First-principles data

Q: What does DFT-LDA give for orthorhombic ordered Cd0.5Mg0.5AlGaO4 (Imm2, #44)?
A: The average volume per atom is 10.3 Å³ per atom.

Q: What does GGA-PBE give for triclinic Al6PAs3Sb2 (P1, #1)?
A: The a-axis length is 4.142 Å, the lattice parameter b is 7.177 Å and the unit cell dimension c is 10.98 Å.

Q: What does PBE+D3(BJ) give for S substituting for Se (site 3 of 4) in In2TeSe (P1) (1 in 8)?
A: The a-axis length is 4.287 Å, the lattice parameter b is 6.416 Å, the unit cell dimension c is 17.48 Å, the ⟨dNN⟩ (dopant site, 3-fold coordination) is 2.636 Å and the change in average atomic volume is -0.597 %.

Task: estimate the MACE-MPA-0 (machine-learned potential) result for the neutral point defect Be_Au in orthorhombic gold beryllium antimonide (AuBeSb) (Cmc2_1, #36) (24-atom cell, from the pure elements).
Answer: formation energy 0.94 eV

Task: estimate the GGA-PBEsol result for the (111) surface of Au (Im-3m) (17.8 Å film).
Answer: workfunction 5.09 eV
As measured, Au (fcc, Fm-3m) has a work function of 5.31 eV ((111) face).

Q: What does r²SCAN+D3(BJ)+SOC give for Sb substituting for S (site 4 of 6) in PdTiMoS6 (Cm) (1 in 18)?
A: The average DOS within approximately ±0.4 eV of the Fermi level is 0.266 states/eV per atom.

Q: What does GGA-PBEsol give for the (110) surface of orthorhombic iron cobalt boride (FeCoB) (Fmmm, #69) (7.1 Å film)?
A: The E_surf is 2.99 J m-2.

Q: What does DFT-LDA give for the neutral point defect V_B (next to 3 N and 1 P) in rhombohedral B2NP (R3m, #160) (28-atom cell, from the pure elements)?
A: The formation energy is 0.83 eV.